First-principles data

| Formula | System | Functional | Remark | Result |
|---|---|---|---|---|
| an isolated pair of neutral V and Cs atoms | lowest electronic state found, relative to the separate atoms | scalar-relativistic PBE0 | not checked against measurements | energy relative to the separated atoms at R = 0.3 Å 7969.3 eV; energy relative to the separated atoms at R = 0.35 Å 5391.9 eV; energy relative to the separated atoms at R = 0.4 Å 3803.9 eV; energy relative to the separated atoms at R = 0.45 Å 2759.0 eV; energy relative to the separated atoms at R = 0.5 Å 2009.8 eV; energy relative to the separated atoms at R = 0.6 Å 1095.4 eV |
| an isolated pair of neutral Tc and Au atoms | lowest electronic state found, relative to the separate atoms | scalar-relativistic Hartree-Fock | not checked against measurements | energy relative to the separated atoms at R = 0.4 Å 7741.5 eV; energy relative to the separated atoms at R = 0.45 Å 5384.7 eV; energy relative to the separated atoms at R = 0.5 Å 3832.3 eV; energy relative to the separated atoms at R = 0.6 Å 2096.7 eV; energy relative to the separated atoms at R = 0.7 Å 1216.5 eV; energy relative to the separated atoms at R = 0.8 Å 716.6 eV |
| pair of neutral K and Cr atoms in vacuum | lowest state found, referenced to the free atoms | scalar-relativistic LDA | not checked against measurements | energy relative to the separated atoms at R = 0.5 Å 901.3 eV; energy relative to the separated atoms at R = 0.6 Å 526.7 eV; energy relative to the separated atoms at R = 0.7 Å 300.3 eV; energy relative to the separated atoms at R = 0.8 Å 174.4 eV; energy relative to the separated atoms at R = 0.9 Å 109.5 eV; energy relative to the separated atoms at R = 1 Å 72.44 eV |
| pair of neutral B and I atoms in vacuum | lowest state found, referenced to the free atoms | scalar-relativistic CCSD(T) | not checked against measurements | energy relative to the separated atoms at R = 1.1 Å 39.02 eV; energy relative to the separated atoms at R = 1.2 Å 24.54 eV; energy relative to the separated atoms at R = 1.3 Å 14.58 eV; energy relative to the separated atoms at R = 1.4 Å 7.846 eV; energy relative to the separated atoms at R = 1.5 Å 3.372 eV; energy relative to the separated atoms at R = 1.6 Å 0.457 eV |
| pair of neutral Be and Ti atoms in vacuum | lowest state found, referenced to the free atoms | scalar-relativistic r2SCAN | not checked against measurements; r2SCAN's free Ti atom has a configuration that isn't the lowest in CCSD(T) | energy relative to the separated atoms at R = 0.6 Å 146.2 eV; energy relative to the separated atoms at R = 0.7 Å 89.49 eV; energy relative to the separated atoms at R = 0.8 Å 53.88 eV; energy relative to the separated atoms at R = 0.9 Å 32.26 eV; energy relative to the separated atoms at R = 1 Å 19.60 eV; energy relative to the separated atoms at R = 1.1 Å 12.34 eV |
| an isolated pair of neutral Se and Ta atoms | lowest electronic state found, relative to the separate atoms | scalar-relativistic LDA | not checked against measurements; lacks spin-orbit coupling, which matters here | energy relative to the separated atoms at R = 1.6 Å 7.366 eV; energy relative to the separated atoms at R = 1.8 Å -1.935 eV; energy relative to the separated atoms at R = 2 Å -5.489 eV |
| an isolated pair of neutral Zn and Cd atoms | lowest electronic state found, relative to the separate atoms | scalar-relativistic PBE0 | not checked against measurements | energy relative to the separated atoms at R = 2.4 Å 0.576 eV; energy relative to the separated atoms at R = 2.6 Å 0.234 eV; energy relative to the separated atoms at R = 2.8 Å 0.069 eV; energy relative to the separated atoms at R = 3 Å -0.007 eV |
| pair of neutral P and Sb atoms in vacuum | lowest state found, referenced to the free atoms | scalar-relativistic CCSD(T) | not checked against measurements; less sure, as one determinant describes the pair poorly; the basis may hold a barely bound electron too tightly | energy relative to the separated atoms at R = 0.4 Å 2636.5 eV |
| an isolated pair of neutral Cr and Ni atoms | lowest electronic state found, relative to the separate atoms | scalar-relativistic CCSD(T) | not checked against measurements | energy relative to the separated atoms at R = 0.25 Å 7347.6 eV; energy relative to the separated atoms at R = 0.3 Å 4726.6 eV; energy relative to the separated atoms at R = 0.35 Å 3212.3 eV; energy relative to the separated atoms at R = 0.4 Å 2282.5 eV; energy relative to the separated atoms at R = 0.45 Å 1605.2 eV; energy relative to the separated atoms at R = 0.5 Å 1118.1 eV |
| pair of neutral B and Bi atoms in vacuum | lowest state found, referenced to the free atoms | scalar-relativistic Hartree-Fock | not checked against measurements | energy relative to the separated atoms at R = 0.2 Å 6618.9 eV; energy relative to the separated atoms at R = 0.25 Å 4136.8 eV; energy relative to the separated atoms at R = 0.3 Å 2734.2 eV; energy relative to the separated atoms at R = 0.35 Å 1864.6 eV; energy relative to the separated atoms at R = 0.4 Å 1315.6 eV; energy relative to the separated atoms at R = 0.45 Å 958.2 eV |
| pair of neutral P and Hg atoms in vacuum | lowest state found, referenced to the free atoms | scalar-relativistic LDA | not checked against measurements | energy relative to the separated atoms at R = 0.25 Å 11067.7 eV; energy relative to the separated atoms at R = 0.3 Å 7089.8 eV; energy relative to the separated atoms at R = 0.35 Å 4773.9 eV; energy relative to the separated atoms at R = 0.4 Å 3323.1 eV; energy relative to the separated atoms at R = 0.45 Å 2360.9 eV; energy relative to the separated atoms at R = 0.5 Å 1711.8 eV |
| pair of neutral Ga and Cd atoms in vacuum | lowest state found, referenced to the free atoms | scalar-relativistic r2SCAN | not checked against measurements | energy relative to the separated atoms at R = 2.2 Å 0.414 eV; energy relative to the separated atoms at R = 2.4 Å -0.181 eV; energy relative to the separated atoms at R = 2.6 Å -0.394 eV |
| pair of neutral Zr and Nb atoms in vacuum | lowest state found, referenced to the free atoms | scalar-relativistic MP2 | not checked against measurements; far from CCSD(T), as second order isn't enough | energy relative to the separated atoms at R = 1.5 Å 10.61 eV; energy relative to the separated atoms at R = 1.6 Å 3.140 eV; energy relative to the separated atoms at R = 1.8 Å -3.677 eV |
| pair of neutral Mg and Cs atoms in vacuum | lowest state found, referenced to the free atoms | scalar-relativistic CCSD(T) | not checked against measurements | energy relative to the separated atoms at R = 0.2 Å 11420.8 eV; energy relative to the separated atoms at R = 0.25 Å 7053.9 eV; energy relative to the separated atoms at R = 0.3 Å 4703.0 eV; energy relative to the separated atoms at R = 0.35 Å 3263.2 eV; energy relative to the separated atoms at R = 0.4 Å 2306.0 eV; energy relative to the separated atoms at R = 0.45 Å 1674.2 eV |
| pair of neutral Mg and Ga atoms in vacuum | lowest state found, referenced to the free atoms | scalar-relativistic Hartree-Fock | not checked against measurements | energy relative to the separated atoms at R = 0.2 Å 7115.0 eV; energy relative to the separated atoms at R = 0.25 Å 4522.4 eV; energy relative to the separated atoms at R = 0.3 Å 2959.0 eV; energy relative to the separated atoms at R = 0.35 Å 2008.4 eV; energy relative to the separated atoms at R = 0.4 Å 1404.4 eV; energy relative to the separated atoms at R = 0.45 Å 1008.4 eV |
| pair of neutral Br and W atoms in vacuum | lowest state found, referenced to the free atoms | scalar-relativistic PBE0 | not checked against measurements | energy relative to the separated atoms at R = 0.35 Å 8838.7 eV; energy relative to the separated atoms at R = 0.4 Å 6036.1 eV; energy relative to the separated atoms at R = 0.45 Å 4256.4 eV; energy relative to the separated atoms at R = 0.5 Å 3053.1 eV; energy relative to the separated atoms at R = 0.6 Å 1596.3 eV; energy relative to the separated atoms at R = 0.7 Å 890.5 eV |
| pair of neutral Ca and W atoms in vacuum | lowest state found, referenced to the free atoms | scalar-relativistic LDA | not checked against measurements | energy relative to the separated atoms at R = 0.7 Å 615.4 eV; energy relative to the separated atoms at R = 0.8 Å 364.4 eV; energy relative to the separated atoms at R = 0.9 Å 220.7 eV |
| pair of neutral Ga atoms in vacuum | lowest state found, referenced to the free atoms | scalar-relativistic LDA | not checked against measurements | energy relative to the separated atoms at R = 0.6 Å 830.0 eV; energy relative to the separated atoms at R = 0.7 Å 480.0 eV; energy relative to the separated atoms at R = 0.8 Å 287.9 eV; energy relative to the separated atoms at R = 0.9 Å 169.5 eV; energy relative to the separated atoms at R = 1 Å 100.5 eV; energy relative to the separated atoms at R = 1.1 Å 61.10 eV |
| pair of neutral B and Fe atoms in vacuum | lowest state found, referenced to the free atoms | scalar-relativistic MP2 | not checked against measurements | energy relative to the separated atoms at R = 0.8 Å 46.90 eV; energy relative to the separated atoms at R = 0.9 Å 25.17 eV; energy relative to the separated atoms at R = 1.2 Å 2.957 eV; energy relative to the separated atoms at R = 1.5 Å -0.081 eV |
| pair of neutral Co and Ba atoms in vacuum | lowest state found, referenced to the free atoms | scalar-relativistic LDA | not checked against measurements | energy relative to the separated atoms at R = 1.3 Å 28.32 eV; energy relative to the separated atoms at R = 1.4 Å 15.45 eV; energy relative to the separated atoms at R = 1.5 Å 7.390 eV; energy relative to the separated atoms at R = 1.6 Å 2.433 eV; energy relative to the separated atoms at R = 1.8 Å -2.106 eV; energy relative to the separated atoms at R = 2 Å -3.122 eV |
| an isolated pair of neutral Nb and W atoms | lowest electronic state found, relative to the separate atoms | scalar-relativistic ωB97M-V | not checked against measurements; lacks spin-orbit coupling, which matters here | energy relative to the separated atoms at R = 1.1 Å 127.6 eV; energy relative to the separated atoms at R = 1.2 Å 75.25 eV; energy relative to the separated atoms at R = 1.3 Å 43.04 eV; energy relative to the separated atoms at R = 1.4 Å 23.18 eV; energy relative to the separated atoms at R = 1.5 Å 11.15 eV; energy relative to the separated atoms at R = 1.6 Å 4.156 eV |
| pair of neutral P and Pd atoms in vacuum | lowest state found, referenced to the free atoms | scalar-relativistic MP2 | not checked against measurements | energy relative to the separated atoms at R = 2 Å -2.106 eV |
| pair of neutral Pd and Ba atoms in vacuum | lowest state found, referenced to the free atoms | scalar-relativistic Hartree-Fock | not checked against measurements | energy relative to the separated atoms at R = 0.35 Å 9348.5 eV; energy relative to the separated atoms at R = 0.4 Å 6503.6 eV; energy relative to the separated atoms at R = 0.45 Å 4707.9 eV; energy relative to the separated atoms at R = 0.5 Å 3486.0 eV; energy relative to the separated atoms at R = 0.6 Å 1965.1 eV; energy relative to the separated atoms at R = 0.7 Å 1144.7 eV |
| pair of neutral Fe and Br atoms in vacuum | lowest state found, referenced to the free atoms | scalar-relativistic MP2 | not checked against measurements | energy relative to the separated atoms at R = 1.5 Å 7.669 eV; energy relative to the separated atoms at R = 1.6 Å 3.292 eV |
| pair of neutral N and Sr atoms in vacuum | lowest state found, referenced to the free atoms | scalar-relativistic PBE0 | not checked against measurements | energy relative to the separated atoms at R = 0.15 Å 8886.4 eV; energy relative to the separated atoms at R = 0.2 Å 5169.3 eV; energy relative to the separated atoms at R = 0.25 Å 3349.0 eV; energy relative to the separated atoms at R = 0.3 Å 2232.7 eV; energy relative to the separated atoms at R = 0.35 Å 1527.6 eV; energy relative to the separated atoms at R = 0.4 Å 1076.4 eV |
| pair of neutral Na and Rh atoms in vacuum | lowest state found, referenced to the free atoms | scalar-relativistic LDA | not checked against measurements | energy relative to the separated atoms at R = 1.8 Å 0.857 eV; energy relative to the separated atoms at R = 2 Å -0.576 eV; energy relative to the separated atoms at R = 2.2 Å -1.508 eV; energy relative to the separated atoms at R = 2.4 Å -1.899 eV |
| pair of neutral Se and Sb atoms in vacuum | lowest state found, referenced to the free atoms | scalar-relativistic PBE0 | not checked against measurements | energy relative to the separated atoms at R = 2.2 Å -2.930 eV |
| pair of neutral O and Ag atoms in vacuum | lowest state found, referenced to the free atoms | scalar-relativistic MP2 | not checked against measurements | energy relative to the separated atoms at R = 0.5 Å 760.5 eV; energy relative to the separated atoms at R = 0.6 Å 413.0 eV; energy relative to the separated atoms at R = 0.7 Å 232.5 eV; energy relative to the separated atoms at R = 0.8 Å 136.4 eV; energy relative to the separated atoms at R = 0.9 Å 82.19 eV; energy relative to the separated atoms at R = 1 Å 49.87 eV |
| pair of neutral Se and Mo atoms in vacuum | lowest state found, referenced to the free atoms | scalar-relativistic LDA | not checked against measurements | energy relative to the separated atoms at R = 0.7 Å 664.9 eV; energy relative to the separated atoms at R = 0.8 Å 408.3 eV; energy relative to the separated atoms at R = 0.9 Å 259.3 eV; energy relative to the separated atoms at R = 1 Å 166.1 eV; energy relative to the separated atoms at R = 1.1 Å 106.3 eV; energy relative to the separated atoms at R = 1.2 Å 67.97 eV |
| pair of neutral Mg and Al atoms in vacuum | lowest state found, referenced to the free atoms | scalar-relativistic Hartree-Fock | not checked against measurements | energy relative to the separated atoms at R = 1.4 Å 13.14 eV; energy relative to the separated atoms at R = 1.5 Å 10.08 eV; energy relative to the separated atoms at R = 1.6 Å 7.699 eV; energy relative to the separated atoms at R = 1.8 Å 4.367 eV; energy relative to the separated atoms at R = 2 Å 2.436 eV; energy relative to the separated atoms at R = 2.2 Å 1.301 eV |
| pair of neutral Lu and Tl atoms in vacuum | lowest state found, referenced to the free atoms | scalar-relativistic CCSD(T) | not checked against measurements; lacks spin-orbit coupling, which matters here | energy relative to the separated atoms at R = 1.2 Å 133.1 eV; energy relative to the separated atoms at R = 1.3 Å 88.57 eV; energy relative to the separated atoms at R = 1.4 Å 59.54 eV; energy relative to the separated atoms at R = 1.5 Å 40.17 eV; energy relative to the separated atoms at R = 1.6 Å 27.18 eV; energy relative to the separated atoms at R = 1.8 Å 12.27 eV |
| an isolated pair of neutral Ge and Nb atoms | lowest electronic state found, relative to the separate atoms | scalar-relativistic ωB97M-V | not checked against measurements | energy relative to the separated atoms at R = 2.2 Å -1.807 eV |